Simulation summary

compound & system & method & remark & result \\
\hline
atomic chlorine adsorbed on the Si-terminated (10$\bar{1}$2) surface of NbSi$_{2}$ with 5.2 preadsorbed iodine atoms per nm² & 1.53 nm² cell & RPBE//rev-vdW-DF2 & the same calculation in rev-vdW-DF2 missed its lab check on clean surfaces & E$_{ad}$ (negative = bound) -3.12 eV; ΔE$_{ads}$ relative to the clean surface (positive = weaker adsorption) 0.11 eV \\
MeSO3H adsorbed on α-cristobalite SiO2(101) with 2.4 OSiMe3 and 2.4 OH per nm² & coverage 0.61 per nm², intact & RPBE-D3//r2SCAN+rVV10 & not checked against measurements; distant slab atoms move, so it may depend on the cell's size; one of several forms of this termination & energy of adsorption, negative when adsorption is favorable -0.67 eV \\